Calculated properties

[r²SCAN] hexagonal GST147 (P3̄m1, #164), Na incorporated on the Sb sublattice (site 2 of 2), 1 of 16 replaced (remark: doubtful: it includes the strain energy of another functional's geometry): substitution energy = -0.88 eV
[GGA-PBEsol] MgLa₃Bi₅ (P6₃/mcm, #193), Pb incorporated on the Bi sublattice (8-fold site), 1 of 20 replaced: substitution energy = 0.47 eV
[r²SCAN] CdHg₂ZnS₄ (I4̄2m, #121), Cu incorporated on the Zn sublattice, 1 of 4 replaced: substitution energy = 1.82 eV
[LDA] aluminium antimonide, Bi incorporated on the Al sublattice, 1 of 27 replaced (remark: doubtful): substitution energy = 1.64 eV
[TM] Sc₄AsSe₃ (I4/mmm, #139), Sb incorporated on the As sublattice, 1 of 4 replaced (remark: doubtful: it includes the strain energy of another functional's geometry): substitution energy = 1.25 eV
[GGA-PBEsol] Mg₂Pt₉Sb (P4/mmm, #123), Cd incorporated on the Mg sublattice, 1 of 8 replaced: substitution energy = 1.61 eV
[GGA-PBEsol] ScMn6Sn6 (P6/mmm), Ge substituting for Sn (site 3 of 3), 1 in 18: substitution energy = 0.02 eV
[LDA] NiSi (Pmmn), Sn substituting for Si, 1 in 16 (remark: doubtful: it includes the strain energy of another functional's geometry): substitution energy = 2.03 eV